Computed values

At the HSE06 level, amorphous InGaZnO$_{4}$ with an O vacancy (3 sites averaged, 2 In and 1 Zn around the O site) (remark: a learned potential made the glass; probably too shallow; leaves out levels buried in the valence band; some of its traps are shallow in r2SCAN, and may ionise in a larger cell) shows a filled KS defect level vs. CBM, q = 0 of -1.38 eV.